According to DD-PBE0 on HSE06 geometries, B on Si's site next to a vacancy of Si in zinc-blende SiGe (F-43m) (an ordered alloy, charge -1, spin 1, about Cs symmetry, nucleus: Si with 4 Ge at 2.40 to 2.42 Å, 2.42 Å from the atom with the most spin, mean of 2 alike) has a site spin magnetisation (Voronoi-cell integration) of 0.057 electrons.